Sc6Ag5Al [Cmmm]; r2SCAN; permittivity at 633 nm (ε1): -1.8; permittivity at 633 nm (ε2): 9.4
L12 ThRh3; r2SCAN; permittivity at 633 nm (ε1): -16; permittivity at 633 nm (ε2): 18
Sc4CNS2 [#10]; r2SCAN; permittivity at 633 nm (ε1): 8.5; permittivity at 633 nm (ε2): 1.9
LaNi2P2 [P4/nmm]; r2SCAN; permittivity at 633 nm (ε1): 1.6; permittivity at 633 nm (ε2): 16
CrMnCoSi [#216]; r2SCAN; permittivity at 633 nm (ε1): 16; permittivity at 633 nm (ε2): 20
Hf2AgZn3 [#69]; r2SCAN; permittivity at 633 nm (ε1): -5.8; permittivity at 633 nm (ε2): 21
Y3Ir2Sn4 [#12]; r2SCAN; permittivity at 633 nm (ε1): 5.8; permittivity at 633 nm (ε2): 19
SbAs (antimony arsenide) [#12]; r2SCAN+rVV10; permittivity at 633 nm (ε1): 24; permittivity at 633 nm (ε2): 21